A neutral Zr vacancy (site 1 of 3) in Zr5N2 (P-1) (28-atom cell, N-rich) was studied in DFT-LDA (remark: doubtful: it includes the strain energy of another functional's geometry), where its formation energy equals 2.23 eV.
Within GGA-PBEsol, the neutral Lu_Ba defect in double perovskite Ba2LuIrO6 (30-atom supercell, elemental reference states) is found to have a formation energy of -0.11 eV.
A neutral Br vacancy in rock-salt AgBr (Fm-3m) (32-atom cell, Br-rich) was studied in r2SCAN meta-GGA, where its formation energy equals 2.17 eV.
Within PET-OMat-S (machine-learned potential), the neutral V_Hf defect (site 4 of 5) in Hf12Al3Sn (#123) (32-atom supercell, elemental reference states) is found to have a formation energy of 2.14 eV.
The neutral Co_Ni defect in TaCo2Ni (#123) (32-atom supercell, elemental reference states) was studied in r2SCAN+rVV10 (remark: doubtful: it includes the strain energy of another functional's geometry), where its formation energy equals 0.23 eV.
The neutral Na_Ag defect in Na2AgPO4 (#121) (32-atom supercell, elemental reference states) was studied in HSE06 hybrid DFT (remark: doubtful: it includes the strain energy of another functional's geometry), where its formation energy equals -2.80 eV.
A neutral Se interstitial in La5PSe4 (I4/mmm) (30-atom cell, from the pure elements) was studied in GGA-PBEsol, where its formation energy equals 0.66 eV.
A neutral Ga vacancy in SrPd2Ga3 (P6/mmm) (36-atom cell, from the pure elements) was studied in HSE06 hybrid DFT (remark: doubtful: it includes the strain energy of another functional's geometry), where its formation energy equals 1.28 eV.
Within DFT-LDA, a neutral Sn-on-Hf antisite (site 1 of 2) in Hf2Sn2S3Se5 (P3m1) (36-atom cell, from the pure elements) (remark: doubtful: it includes the strain energy of another functional's geometry) is found to have a formation energy of 3.80 eV.
Within GGA-PBEsol, the neutral C_i defect in Zr4InTe8 (#166) (26-atom supercell, elemental reference states) is found to have a formation energy of 1.80 eV.
The neutral Vac_V defect (site 3 of 6) in V6SiC3 (#11) (40-atom supercell, elemental reference states) was studied in OFR2 (remark: doubtful: it includes the strain energy of another functional's geometry), where its formation energy equals 2.20 eV.
The neutral V_Sb defect (next to 4 In) in In5Al2P4Sb3 (#8) (42-atom supercell, elemental reference states) was studied in HSE06 hybrid DFT (remark: doubtful: it includes the strain energy of another functional's geometry), where its formation energy equals 1.95 eV.
Neutral antisite bismuth on the iridium sublattice in trigonal BiIr2O6 (#162) (27-atom cell, chemical potentials of the pure elements) was studied in r2SCAN meta-GGA (remark: not the ground state), where its formation energy equals -0.46 eV.
Within GGA-PBEsol, the neutral V_Ti defect (site 3 of 4) in Hf2Ti6C5 (#8) (26-atom supercell, elemental reference states) is found to have a formation energy of 6.26 eV.
Within HSE06 hybrid DFT, the neutral C_i defect in Y2Zn2In (#127) (30-atom supercell, elemental reference states) (remark: doubtful: it includes the strain energy of another functional's geometry) is found to have a formation energy of 1.16 eV.
Within r2SCAN meta-GGA, a neutral Hf vacancy (14-fold site) in Hf6BGe2 (P31m) (27-atom cell, from the pure elements) is found to have a formation energy of 3.94 eV.
The neutral V_Hf defect (site 1 of 2) in Hf4GaC2Se (#187) (32-atom supercell, elemental reference states) was studied in r2SCAN+D3(BJ)-ATM, where its formation energy equals 4.05 eV.
A neutral Ca-on-Ru antisite in Ca3Ru4Ga4 (I-43m) (33-atom cell, from the pure elements) was studied in SevenNet-l3i5 (machine-learned potential), where its formation energy equals 0.38 eV.
Within TPSS, the neutral V_N defect (next to 3 Ge and 1 Si) in ZrGe4SiN8 (#160) (28-atom supercell, elemental reference states) (remark: doubtful: it includes the strain energy of another functional's geometry) is found to have a formation energy of 2.95 eV.
Within GGA-PBEsol, the neutral Pt_Rh defect in Y2RhPt5 (#55) (32-atom supercell, elemental reference states) is found to have a formation energy of -0.69 eV.
Within HSE06 hybrid DFT, a neutral Te vacancy in Rb2KTeH (P4/mmm) (40-atom cell, from the pure elements) (remark: doubtful: it includes the strain energy of another functional's geometry) is found to have a formation energy of 4.30 eV.
The neutral Sr_La defect (site 2 of 3) in SrLa5In6 (#71) (24-atom supercell, elemental reference states) was studied in PET-OMat-S (machine-learned potential), where its formation energy equals 0.30 eV.
A neutral F vacancy in Cs3RhF6 (R-3) (30-atom cell, from the pure elements) was studied in GGA-PBEsol, where its formation energy equals 4.33 eV.
The neutral V_Se defect (site 2 of 2) in Sc6PtP2Se3 (#2) (36-atom supercell, elemental reference states) was studied in HSE06 hybrid DFT (remark: doubtful: it includes the strain energy of another functional's geometry), where its formation energy equals 4.36 eV.
The neutral Vac_Mo defect (site 3 of 3) in Mo3VSe8 (#25) (24-atom supercell, elemental reference states) was studied in vdW-DF-cx (remark: doubtful: it includes the strain energy of another functional's geometry), where its formation energy equals 5.20 eV.
The neutral V_Ge defect in Rh2ZnGe (#225) (32-atom supercell, elemental reference states) was studied in DFT-LDA (remark: doubtful: it includes the strain energy of another functional's geometry), where its formation energy equals 1.47 eV.
Within GGA-PBEsol, the neutral Ne_i defect in La12AlSn3 (#123) (32-atom supercell, elemental reference states) (remark: doubtful) is found to have a formation energy of 3.10 eV.
A neutral Se vacancy in HgZn3S3Se (R3m) (32-atom cell, from the pure elements) was studied in rev-vdW-DF2 (remark: doubtful: it includes the strain energy of another functional's geometry), where its formation energy equals 1.70 eV.
The neutral V_N defect (site 3 of 4) in ordered Ga1.5Al1.5N2P (#156) (36-atom supercell, elemental reference states) was studied in SevenNet-l3i5 (machine-learned potential), where its formation energy equals 3.75 eV.
The neutral Nb_i defect in ordered TiTa0.5Nb0.5C (#156) (48-atom supercell, elemental reference states) was studied in HSE06 hybrid DFT (remark: doubtful: it includes the strain energy of another functional's geometry), where its formation energy equals 3.50 eV.
A neutral N interstitial in LaPdTl (P31m) (27-atom cell, from the pure elements) was studied in HSE06 hybrid DFT (remark: doubtful: it includes the strain energy of another functional's geometry), where its formation energy equals -0.18 eV.
A neutral Cu vacancy in CuSnSb2 (I-42d) (32-atom cell, from the pure elements) was studied in PET-OMAD-S (machine-learned potential), where its formation energy equals 0.43 eV.